Calculated properties

Crystal	Symmetry	Case	Theory	net magnetic moment μ [μB/atom]
NaTiHfTe4	No. 8	on the lattice of NaCrHfTe4	DFT-r2SCAN	0.14